[PBE0-D3(BJ) on r2SCAN+rVV10 geometries] amorphous ZrSiO4, reaction Si-O + NH3 → Si-NH2 + H-O of one molecule with one Si-O bond, at one 1.68 Å bond picked for a low product, with the attacked Si bonded to 4 O, and the leaving O to 1 Si and 2 Zr at angles of 101° and 129° to the bond (remark: not checked against measurements; a learned potential made the glass; other bonds change too; the search is unsure in glasses with a metal): ΔE(free molecule + empty glass → pre-reaction complex) = -1.23 eV
[r2SCAN on r2SCAN+rVV10 geometries] amorphous Ta3N5, reaction Ta-N + H2S → Ta-SH + H-N of one molecule with one Ta-N bond, at one 2.09 Å bond picked as typical, with the attacked Ta bonded to 5 N, and the leaving N to 4 Ta at angles of 97°, 99° and 148° to the bond (remark: not checked against measurements; a learned potential made the glass; other bonds change too; the search is unsure in glasses with a metal): ΔE(free molecule + empty glass → pre-reaction complex) = 2.04 eV
[r2SCAN on r2SCAN+rVV10 geometries] hydrogenated amorphous silicon, with 10% H (modelled as H12Si108), reaction Si-H + NH3 → Si-NH2 + H2 of one molecule with one Si-H bond, at one 1.5 Å bond picked as typical, with the attacked Si bonded to H at 1.50, Si at 2.30, Si at 2.32 and Si at 2.32 Å, and the leaving H to 1 Si (remark: not checked against measurements; a learned potential made the glass; other bonds change too; some cells of the glass have a lower form): ΔE(free molecule + empty glass → pre-reaction complex) = -0.24 eV
[PBE0-D3(BJ) on r2SCAN+rVV10 geometries] amorphous Hf2Si2O5N2, reaction Si-N + HBr → Si-Br + H-N of one molecule with one Si-N bond, at one 1.78 Å bond picked for a low transition state, with the attacked Si bonded to 2 O and 2 N, and the leaving N to 1 Si and 3 Hf at angles of 98°, 112° and 136° to the bond (remark: not checked against measurements; a learned potential made the glass; other bonds change too; the search is unsure in glasses with a metal): ΔE(free molecule + empty glass → pre-reaction complex) = 0.36 eV
[rev-vdW-DF2 on r2SCAN+rVV10 geometries] amorphous Y2Si2O7, reaction Si-O + NH3 → Si-NH2 + H-O of one molecule with one Si-O bond, at one 1.61 Å bond picked for a low transition state, with the attacked Si bonded to 4 O, and the leaving O to 1 Si and 2 Y at angles of 120° and 130° to the bond (remark: not checked against measurements; a learned potential made the glass; other bonds change too; the search is unsure in glasses with a metal): ΔE(free molecule + empty glass → pre-reaction complex) = -0.60 eV
[r2SCAN+rVV10] a-SiO2 with OH:Si = 1:6 (Si36O75H6 cell), reaction Si-O + HBr → Si-Br + H-O of one molecule with one Si-O bond, one bond chosen for product stability, 1.61 Å long, coordination 4 O at the attacked Si and 2 Si at the leaving O, angle at that O 141° (remark: not checked against measurements; the glass is a bond-switching model): ΔE(free molecule + empty glass → pre-reaction complex) = -0.16 eV
[PBE0-D3(BJ) on r2SCAN+rVV10 geometries] methylated silica glass (SiCOH) with equal numbers of methyl groups and Si atoms (simulation cell Si22C22O33H66), reaction Si-CH3 + HBr → Si-Br + CH4 of one molecule with one Si-CH3 bond, at one typical 1.84 Å bond, attacked Si bonded to O at 1.62, 1.63, 1.63 Å and C at 1.84 Å, leaving C bonded to 3 H and 1 Si at 111°, 111° and 111° to the bond (remark: not checked against measurements; the glass is a bond-switching model): ΔE(free molecule + empty glass → pre-reaction complex) = -0.10 eV
[rev-vdW-DF2 on r2SCAN+rVV10 geometries] Al3O3N with an amorphous structure, reaction Al-N + H2 → Al-H + H-N of one molecule with one Al-N bond, d(Al–N) = 1.93 Å at one site picked for a low product energy, attacked Al coordination 2 O + 2 N, leaving N coordination 4 Al, ∠ to bond 100°, 107°, 107° (remark: not checked against measurements; a learned potential made the glass; other bonds change too; the search is unsure in glasses with a metal): ΔE(free molecule + empty glass → pre-reaction complex) = 1.30 eV
[r2SCAN on r2SCAN+rVV10 geometries] LaAlO3 with an amorphous structure, reaction Al-O + CH3OH → Al-OCH3 + H-O of one molecule with one Al-O bond, one representative bond, r = 1.75 Å, attacked atom Al (neighbors O ×4), leaving atom O (neighbors Al ×2, La ×2, angles to the bond 85°/121°/126°) (remark: not checked against measurements; a learned potential made the glass; other bonds change too; the search is unsure in glasses with a metal): ΔE(free molecule + empty glass → pre-reaction complex) = 2.81 eV
[r2SCAN on r2SCAN+rVV10 geometries] borophosphosilicate glass (Si28B6P4O75, B:P:Si = 3:2:14), reaction B-O + H2S → B-SH + H-O of one molecule with one B-O bond, at a single typical bond 1.35 Å long, where the attacked boron has 3 B–O bonds and the leaving oxygen has 1 O–B and 1 O–Si bonds 142° apart (remark: not checked against measurements; the glass is a bond-switching model): ΔE(free molecule + empty glass → pre-reaction complex) = 0.18 eV
[PBE0-D3(BJ) on r2SCAN+rVV10 geometries] silicon-rich hydrogenated amorphous silicon nitride (SiN:H) with 13% H (modelled as Si52N56H16), reaction Si-N + HCl → Si-Cl + H-N of one molecule with one Si-N bond, at one 1.78 Å bond picked for a low transition state, with the attacked Si bonded to 3 N and 1 Si, and the leaving N to 3 Si at angles of 103° and 113° to the bond (remark: not checked against measurements; the glass is a bond-switching model): ΔE(free molecule + empty glass → pre-reaction complex) = -0.47 eV
[rev-vdW-DF2 on r2SCAN+rVV10 geometries] porous OSG (SiCOH) network of composition Si27C18O45H54 with three Si atoms for every two methyl groups, reaction Si-CH3 + H2S → Si-SH + CH4 of one molecule with one Si-CH3 bond, scission of a representative 1.84 Å bond, with 3 O and 1 C around the attacked silicon and 3 H and 1 Si around the leaving carbon, whose other bonds lie 110°, 111° and 111° from it (remark: not checked against measurements; the glass is a bond-switching model): ΔE(free molecule + empty glass → pre-reaction complex) = -0.36 eV
[PBE0-D3(BJ) on r2SCAN+rVV10 geometries] hydrogenated amorphous SiCN with 21 atomic percent hydrogen (simulated as Si46N32C26H28), reaction Si-N + HCl → Si-Cl + H-N of one molecule with one Si-N bond, at one 1.71 Å bond picked for a low transition state and as typical, with the attacked Si bonded to 1 H and 3 N, and the leaving N to 1 H and 2 Si at angles of 92° and 131° to the bond (remark: not checked against measurements; the glass is a bond-switching model; this glass's gap and easiest reactions may be those of defects): ΔE(free molecule + empty glass → pre-reaction complex) = -0.60 eV
[r2SCAN on r2SCAN+rVV10 geometries] Si4O5N2 with an amorphous structure, reaction Si-O + HCl → Si-Cl + H-O of one molecule with one Si-O bond, attack on Si bonded to 3 O and 1 N, cleaving one 1.63 Å bond to O that bridges 2 Si at 131°, site chosen for low TS energy (remark: not checked against measurements; a learned potential made the glass): ΔE(free molecule + empty glass → pre-reaction complex) = -0.15 eV
[PBE0-D3(BJ) on r2SCAN+rVV10 geometries] amorphous Nb2O5, reaction Nb-O + CH3OH → Nb-OCH3 + H-O of one molecule with one Nb-O bond, at one 1.83 Å bond picked as typical, with the attacked Nb bonded to 5 O, and the leaving O to 2 Nb at an angle of 136° to the bond (remark: not checked against measurements; a learned potential made the glass; other bonds change too; the search is unsure in glasses with a metal; includes a lasting rearrangement of the glass): ΔE(free molecule + empty glass → pre-reaction complex) = -0.06 eV
[PBE0-D3(BJ) on r2SCAN+rVV10 geometries] amorphous Y2O3, reaction Y-O + NH3 → Y-NH2 + H-O of one molecule with one Y-O bond, at one 2.44 Å bond picked as typical, with the attacked Y bonded to 6 O, and the leaving O to 4 Y at angles of 100°, 106° and 142° to the bond (remark: not checked against measurements; a learned potential made the glass; other bonds change too; the search is unsure in glasses with a metal; counted from a lower form of the glass): ΔE(free molecule + empty glass → pre-reaction complex) = -0.13 eV
[PBE0-D3(BJ) on r2SCAN+rVV10 geometries] amorphous silicon oxycarbide with 9% C and no H (modelled as Si42C10O64), reaction Si-O + H2S → Si-SH + H-O of one molecule with one Si-O bond, at one 1.68 Å bond picked for a low transition state, with the attacked Si bonded to 3 O and 1 C, and the leaving O to 2 Si at an angle of 125° to the bond (remark: not checked against measurements; the glass is a bond-switching model): ΔE(free molecule + empty glass → pre-reaction complex) = -0.53 eV
[r2SCAN on r2SCAN+rVV10 geometries] Si30B8O72 glass (a borosilicate with cation ratio B:Si = 4:15), reaction B-O + HCl → B-Cl + H-O of one molecule with one B-O bond, at one 1.37 Å bond of the attacked BO3 unit, selected for low transition-state energy, the leaving O bridging 1 B and 1 Si at an angle of 130° (remark: not checked against measurements; the glass is a bond-switching model): ΔE(free molecule + empty glass → pre-reaction complex) = -0.24 eV
[r2SCAN on r2SCAN+rVV10 geometries] HfSiO4 with an amorphous structure, reaction Hf-O + HBr → Hf-Br + H-O of one molecule with one Hf-O bond, scissile bond 1.99 Å, one site picked for a low-lying TS, Hf reaction center bound to 5 O, departing O bound to 1 Si and 1 Hf at 109° from the scissile bond (remark: not checked against measurements; a learned potential made the glass; the search is unsure in glasses with a metal): ΔE(free molecule + empty glass → pre-reaction complex) = -0.13 eV
[r2SCAN on r2SCAN+rVV10 geometries] GeSe2 with an amorphous structure, reaction Se-Se + HBr → Se-Br + H-Se of one molecule with one Se-Se bond, at one 2.41 Å bond picked for a low transition state, with the attacked Se bonded to 1 Ge and 1 Se, and the leaving Se to 1 Ge and 1 Se at an angle of 86° to the bond (remark: not checked against measurements; a learned potential made the glass): ΔE(free molecule + empty glass → pre-reaction complex) = 0.00 eV
[rev-vdW-DF2 on r2SCAN+rVV10 geometries] GeS2 with an amorphous structure, reaction Ge-S + H2S → Ge-SH + H-S of one molecule with one Ge-S bond, one bond selected for low ETS, r = 2.14 Å, CN(attacked Ge) = 3 S, CN(leaving S) = 2 Ge, θ(Ge–S–Ge) = 100° (remark: not checked against measurements; a learned potential made the glass): ΔE(free molecule + empty glass → pre-reaction complex) = -1.01 eV